Formula & Case & Method & Remark & Result \\
\hline
the gas-phase reaction Hf(OMe)3(OEt) → Hf(OH)(OMe)3 + C2H4 & - & ωB97M-V//PBE0-D3(BJ) & not checked against measurements & enthalpy change of the reaction at 298 K 60.4 kJ/mol; ΔGr at 298 K and 1 bar 9 kJ/mol; ΔGr at 500 K and 1 bar -29 kJ/mol; ΔGr at 700 K and 1 bar -68 kJ/mol \\
gas-phase reaction SiH3OCH(CH3)2 → CH3CHCH2 + SiH3OH & - & CCSD(T)//PBE0-D3(BJ) & not checked against measurements & molar reaction enthalpy at 298 K 58.0 kJ/mol \\
gas-phase reaction Zr(NHiPr)(NMe2)3 → Zr(NH2)(NMe2)3 + propene & - & PBE0-D3(BJ) & not checked against measurements & enthalpy change of the reaction at 298 K 80.6 kJ/mol; reaction entropy at a temperature of 298 K and a pressure of 1 bar 199 J/(mol K) \\
gas-phase reaction Mo(NtBu)2(OtBu)2 → Mo(NtBu)2(OH)(OtBu) + Me2C=CH2 & - & ωB97M-V//PBE0-D3(BJ) & not checked against measurements & enthalpy change of the reaction at 298 K 75.7 kJ/mol; ΔGr at 298 K and 1 bar 16 kJ/mol; ΔGr at 500 K and 1 bar -27 kJ/mol; ΔGr at 700 K and 1 bar -70 kJ/mol \\
gas-phase reaction Al(N(CH3)2)2(hfac) → Al(N(CH3)2)2 + hfac & hfac: hexafluoroacetylacetonate & CCSD(T)//PBE0-D3(BJ) & not checked against measurements & molar reaction enthalpy at 298 K 566.2 kJ/mol \\
ligand redistribution IrCl3(g) + Zn(C2H5)2(g) → Ir(C2H5)Cl2(g) + Zn(C2H5)Cl(g) & - & CCSD(T)//ωB97X-D3(BJ) & not checked against measurements; a large T1 diagnostic; a species has a lower, rearranged form; strong spin-orbit coupling is left out & ΔH of reaction at 298 K -179.1 kJ/mol \\
the gas-phase protolysis Ni(acac)2 + HCl → Ni(acac)Cl + Hacac & Hacac: acetylacetone (enol), acac: acetylacetonate & PW6B95-D3(BJ)//ωB97X-D3(BJ) & the same calculation in ωB97M-V missed its lab check on transition metals' reaction enthalpies; a ground state's spin is unsure & ΔH of reaction at 298 K 25.4 kJ/mol \\
ligand redistribution ZrCl4(g) + AlI3(g) → ZrCl3I(g) + AlClI2(g) & - & PBE0-D3(BJ)//ωB97X-D3(BJ) & not checked against measurements & ΔH of reaction at 298 K 5.1 kJ/mol \\
reaction of TiI4 with HCl to form TiClI3 and HI in the gas phase & - & ωB97M-V//ωB97X-D3(BJ) & this method missed its lab check on transition metals' reaction enthalpies & ΔH of reaction at 298 K -14.0 kJ/mol; reaction Gibbs free energy (T = 100 °C, p = 1 bar) -21.2 kJ/mol; reaction Gibbs free energy (T = 200 °C, p = 1 bar) -23.5 kJ/mol; reaction Gibbs free energy (T = 300 °C, p = 1 bar) -25.8 kJ/mol; reaction Gibbs free energy (T = 400 °C, p = 1 bar) -28.2 kJ/mol \\
gas-phase reaction SiHBr3 → SiBr3 + H & - & ωB97M(2)//PBE0-D3(BJ) & not checked against measurements & molar reaction enthalpy at 298 K 372.3 kJ/mol \\
gas-phase reaction MoO2Br2 + Si(CH3)(OSiH3)3 → MoO(OSi(OSiH3)3)(CH3)Br2 & second reactant: a molecular model of a methyl; surface modeled: a low-k organosilicate & PW6B95-D3(BJ)//ωB97X-D3(BJ) & not checked against measurements & ΔH of reaction at 298 K -42.3 kJ/mol \\
abstraction reaction WCl5 + SiCl3 → WCl4 + SiCl4 in the gas phase & - & PBE0-D3(BJ)//ωB97X-D3(BJ) & the same calculation in ωB97M-V missed its lab check on transition metals' reaction enthalpies; strong spin-orbit coupling is left out & ΔH of reaction at 298 K -188.8 kJ/mol \\
gas-phase ligand exchange BCl3 + Al(N(CH3)2)3 → BCl2N(CH3)2 + Al(N(CH3)2)2Cl & - & PBE0-D3(BJ)//ωB97X-D3(BJ) & not checked against measurements & ΔH of reaction at 298 K -149.3 kJ/mol \\
ligand redistribution TiBr4(g) + SiH2I2(g) → TiBr3I(g) + SiH2BrI(g) & - & r²SCAN-D4//ωB97X-D3(BJ) & not checked against measurements & ΔH of reaction at 298 K 1.2 kJ/mol \\
the gas-phase reaction HfCl4 + SiH3OSiOSiH3 → Hf(SiCl(OSiH3)2)Cl3 & second reactant: a molecular model of a twofold Si, which is a silylene; surface modeled: silica & CCSD(T)//ωB97X-D3(BJ) & not checked against measurements & ΔH of reaction at 298 K -36.9 kJ/mol \\
the gas-phase protolysis WH2Cp2 + HI → WHCp2I + H2 & - & r²SCAN-D4//ωB97X-D3(BJ) & the same calculation in ωB97M-V missed its lab check on transition metals' reaction enthalpies & ΔH of reaction at 298 K -72.3 kJ/mol \\
gas-phase reaction Mo(N(CH3)2)4 → Mo(N(CH3)2)3(CH3N) + CH3 & - & PBE0-D3(BJ) & not checked against measurements & molar reaction enthalpy at 298 K 178.4 kJ/mol; entropy change on reaction at a temperature of 298 K and a pressure of 1 bar 198 J/(mol K) \\
gas-phase reaction AsH2(NCO) → AsH + HNCO & - & ωB97M-V//PBE0-D3(BJ) & not checked against measurements & enthalpy change of the reaction at 298 K 133.6 kJ/mol; ΔGr at 298 K and 1 bar 93 kJ/mol; ΔGr at 500 K and 1 bar 63 kJ/mol; ΔGr at 700 K and 1 bar 34 kJ/mol \\
reaction of BCl3 with CH3OH to form BCl2OCH3 and HCl in the gas phase & - & PW6B95-D3(BJ)//ωB97X-D3(BJ) & - & ΔH of reaction at 298 K -67.4 kJ/mol \\
homogeneous gas reaction NbI5 + SiF2 → Nb(SiF2I)I4 (bond insertion) & - & PBE0-D3(BJ)//ωB97X-D3(BJ) & the same calculation in ωB97M-V missed its lab check on transition metals' reaction enthalpies & ΔH of reaction at 298 K -150.5 kJ/mol \\
the gas-phase reaction CH2CHCCH → CHCCCH + H2 & - & r²SCAN+rVV10//PBE0-D3(BJ) & not checked against measurements & molar reaction enthalpy at 298 K 175.5 kJ/mol \\
the gas-phase silylation Ga(CH3)3 + SiHCl3 → Ga(SiCl3)(CH3)2 + CH4 & - & PBE0-D3(BJ)//ωB97X-D3(BJ) & not checked against measurements & ΔH of reaction at 298 K -46.3 kJ/mol \\
oxidative addition reaction Pt(PF3)3 + Si2H6 → Pt(SiH3)2(PF3)3 in the gas phase & - & PW6B95-D3(BJ)//ωB97X-D3(BJ) & the same calculation in ωB97M-V missed its lab check on transition metals' reaction enthalpies; the path may end in a higher isomer of the product & ΔH of reaction at 298 K -79.6 kJ/mol \\
gas-phase reaction Si(CH3)3(N(CH3)2) + Si(O)(OSiH3)3 → Si(CH3)3(N(CH2)(CH3)) + Si(OH)(OSiH3)3 & second reactant: a molecular model of a non-bridging oxygen, which is an Si-O radical; surface modeled: silica & PBE0-D3(BJ)//ωB97X-D3(BJ) & not checked against measurements & ΔH of reaction at 298 K -129.4 kJ/mol \\